DFT results

When Al₂Ir₃Mo (P4/mmm) is calculated with MS-B86bl (remark: doubtful: it includes the strain energy of another functional's geometry), the E_f is -0.74 eV/atom.

When Al₂CuNi₂Pt (P4mm) is calculated with r²SCAN, the E_f is -0.47 eV/atom.

When Pb₃MgS₂Se₂ (R3̄m) is calculated with GGA-PBEsol, the E_f is -0.72 eV/atom.

When TaNb₄ZrGe₄ (P4/m) is calculated with r²SCAN, the E_f is -0.54 eV/atom.